{"formula": "vacancy-ordered double perovskite Rb2PtCl6", "sg": "Fm-3m", "case": "neutral rubidium vacancy (V_Rb), periodic cell with 36 atoms", "xc": "DFT-PBEsol", "remark": "doubtful", "net spin magnetization integrated over the cell [Bohr magnetons]": 0.993}
{"formula": "ordered Ge1.5Sn0.5SiN4", "sg": "Pm", "xc": "DFT (LDA)", "effective mass of electrons [mₑ]": 0.35}
{"formula": "Cs3Mg3Br7Cl2", "sg": "C2/m", "xc": "SevenNet-0 (machine-learned potential)", "heat of formation [eV per atom]": -1.83}
{"formula": "Ti3CN2(001)", "sg": "Immm", "case": "4.5 Å thick", "xc": "DFT-PBE", "specific surface energy [J m-2]": 2.77}
{"formula": "Sn2SSe", "sg": "Pmc21", "case": "sheet, 2 layers", "xc": "DFT (LDA)", "remark": "doubtful", "CBM depth below vacuum [eV]": 3.71}
{"formula": "Cu2HfP2(0001)", "sg": "P-3m1", "case": "18.2 Å thick", "xc": "DFT-PBEsol", "average nearest-neighbor distance [Å]": 2.324, "film thickness (nucleus to nucleus) [Å]": 15.80, "separation of the closest pair of atoms [Å]": 2.183}
{"formula": "SnBiSbSe4", "case": "germanium-for-bismuth substitution (Ge_Bi) in a sheet, substituted fraction x = 1/4", "xc": "SCAN", "theoretical largest energy gap near the Fermi level [eV]": 0.455, "theoretical gap between the highest occupied and lowest unoccupied levels [eV]": 0.000}
{"formula": "AlIn2Ga3N6", "sg": "Cm", "xc": "GFN1-xTB (tight binding)", "bulk elastic modulus [GPa]": 90}
{"formula": "Fe5Ni3B4", "sg": "Pm", "xc": "DFT-PBE", "heat of formation [eV per atom]": -0.26}
{"formula": "SnHf3O8", "sg": "Immm", "case": "(001) surface, 10.2 Å film", "xc": "DFT-PBEsol", "specific surface energy [J m-2]": 1.33}
{"formula": "FeSb2(010)", "sg": "Pnnm", "case": "16.3 Å thick", "xc": "DFT-PBE", "work function Φ [eV]": 4.71}
{"formula": "MnFeCo3Ni3", "sg": "P-4m2", "case": "copper-for-cobalt substitution (Cu_Co) (next to 4 Co, 4 Fe and 4 Ni), 8.33% Cu substitution", "xc": "AM05", "DOS near EF (about ±0.4 eV) [states/eV per atom]": 1.214, "electron spin polarization in an energy window around EF [%]": -2.24, "net spin magnetization integrated over the cell [Bohr magnetons]": 42.97, "highest spin moment of any atom [Bohr magnetons]": 2.634}
{"formula": "ordered Sc0.6In0.2Al0.2N(110)", "sg": "I4mm", "case": "8.8 Å thick", "xc": "DFT (LDA)", "theoretical energy gap [eV]": 0.93}
{"formula": "CaPdBr6", "sg": "R-3", "case": "Ir substituting for Pd, 1 in 4", "xc": "DFT-PBEsol", "remark": "doubtful: it includes the strain energy of another functional's geometry", "substitutional energy [eV]": 0.11}
{"formula": "LaAgO2(11-20)", "sg": "P63/mmc", "case": "9.6 Å thick", "xc": "MACE-MPA-0+D3(BJ) (machine-learned potential)", "specific surface energy [J m-2]": 0.98}
{"formula": "ordered Cd0.5Zn0.5S", "sg": "P-4m2", "case": "aluminum-for-cadmium substitution (Al_Cd), substituted fraction x = 1/8", "xc": "DFT-PBEsol", "substitutional energy [eV]": 0.12}
{"formula": "LiNbO3-type MgSiO3(11-20)", "case": "4.8 Å thick", "xc": "DFT-PBEsol", "CBM depth below vacuum [eV]": 2.96}
{"formula": "Ti3IrSi4", "sg": "Pm", "case": "Ag substituting for Ir, 1 in 4", "xc": "DFT-r2SCAN", "DOS near EF (about ±0.4 eV) [states/eV per atom]": 0.515}
{"formula": "Ca3SSe2", "sg": "P-6m2", "xc": "DFT-PBE", "mean atomic volume [A^3/atom]": 25.7}
{"formula": "MgSe2", "sg": "P63/mmc", "xc": "optB88-vdW", "DOS near EF (about ±0.4 eV) [states/eV per atom]": 0.163}
{"formula": "ordered In0.5Al0.5As0.5P0.5", "sg": "P3m1", "xc": "DFT-HSE06", "theoretical largest energy gap near the Fermi level [eV]": 2.149, "theoretical gap between the highest occupied and lowest unoccupied levels [eV]": 2.149}
{"formula": "ScCuTe2(11-20)", "sg": "P3m1", "case": "4.2 Å thick", "xc": "DFT-PBE", "specific surface energy [J m-2]": 0.27}
{"formula": "AgCuAl2(110)", "sg": "P4mm", "case": "6.0 Å thick", "xc": "DFT-PBE", "remark": "doubtful: it includes the strain energy of another functional's geometry", "specific surface energy [J m-2]": 0.98}
{"formula": "Cs3Sr2PbCl9", "sg": "P-3m1", "xc": "DFT-PBEsol", "remark": "doubtful", "hole eff. mass (directional harmonic avg.) [mₑ]": 1.793}